First-principles data

Calculations on F$_2$GeH$_4$N$_2$ (No. 12) with r2SCAN + SOC yield a spin splitting of the valence band of 0.00 meV, an α (VB spin splitting) of 0.00 eV Å, a SOC-induced conduction-band spin splitting of 0.00 meV and a spin-splitting coefficient α for conduction electrons of 0.00 eV Å.

Calculations on CdCu$_2$O$_4$ (No. 88) with r2SCAN + SOC yield a spin splitting of the valence band of 0.00 meV, an α (VB spin splitting) of 0.00 eV Å, a SOC-induced conduction-band spin splitting of 0.00 meV and a spin-splitting coefficient α for conduction electrons of 0.00 eV Å.

With r2SCAN + SOC, we obtain for HfS2 (P63/mmc) a spin splitting of the valence band of 0.00 meV, an α (VB spin splitting) of 0.00 eV Å, a SOC-induced conduction-band spin splitting of 0.00 meV and a spin-splitting coefficient α for conduction electrons of 0.00 eV Å.

Calculations on AgSb5O13 (Cmcm) with r2SCAN + SOC yield a spin splitting of the valence band of 0.00 meV, an α (VB spin splitting) of 0.00 eV Å, a SOC-induced conduction-band spin splitting of 0.00 meV and a spin-splitting coefficient α for conduction electrons of 0.00 eV Å.

Calculations on Ba3Y2O6 (Pbam) with r2SCAN + SOC yield a spin splitting of the valence band of 0.00 meV, an α (VB spin splitting) of 0.00 eV Å, a SOC-induced conduction-band spin splitting of 0.00 meV and a spin-splitting coefficient α for conduction electrons of 0.00 eV Å.

Calculations on C$_{28}$H$_{30}$O$_2$S$_2$ (No. 2) with r2SCAN + SOC yield a spin splitting of the valence band of 0.00 meV, an α (VB spin splitting) of 0.00 eV Å, a SOC-induced conduction-band spin splitting of 0.00 meV and a spin-splitting coefficient α for conduction electrons of 0.00 eV Å.

With r2SCAN + SOC, we obtain for H$_6$IrPbTl (No. 156) a spin splitting of the valence band of 140 meV and a SOC-induced conduction-band spin splitting of 210 meV.

Calculations on NaAl(CO$_3$)(OH)$_2$ (No. 74) with r2SCAN + SOC yield a spin splitting of the valence band of 0.00 meV, an α (VB spin splitting) of 0.00 eV Å, a SOC-induced conduction-band spin splitting of 0.00 meV and a spin-splitting coefficient α for conduction electrons of 0.00 eV Å.

With r2SCAN + SOC, we obtain for AsS$_3$Tl$_3$ (No. 160) a spin splitting of the valence band of 0.00 meV, a SOC-induced conduction-band spin splitting of 6 meV and a spin-splitting coefficient α for conduction electrons of 0.21 eV Å.

With r2SCAN + SOC, we obtain for BrI$_2$In (No. 2) a spin splitting of the valence band of 0.00 meV, an α (VB spin splitting) of 0.00 eV Å, a SOC-induced conduction-band spin splitting of 0.00 meV and a spin-splitting coefficient α for conduction electrons of 0.00 eV Å.

Calculations on C$_{16}$H$_{16}$N$_2$O$_2$S$_2$ (No. 15) with r2SCAN + SOC yield a spin splitting of the valence band of 0.00 meV, an α (VB spin splitting) of 0.00 eV Å, a SOC-induced conduction-band spin splitting of 0.00 meV and a spin-splitting coefficient α for conduction electrons of 0.00 eV Å.

With r2SCAN + SOC, we obtain for CsC$_4$O$_2$N$_2$H$_3$S (No. 12) a spin splitting of the valence band of 0.00 meV, an α (VB spin splitting) of 0.00 eV Å, a SOC-induced conduction-band spin splitting of 0.00 meV and a spin-splitting coefficient α for conduction electrons of 0.00 eV Å.